Computed values

Task: estimate the GGA-PBEsol result for rhombohedral CrInO3 (space group R3c) (remark: doubtful: it includes the strain energy of another functional's geometry).
Answer: formation energy -1.75 eV per atom

Task: estimate the PET-MAD-S 1.6 (machine-learned potential) result for CaCd2S3 (space group Cmmm).
Answer: volume 24.3 Å³ per atom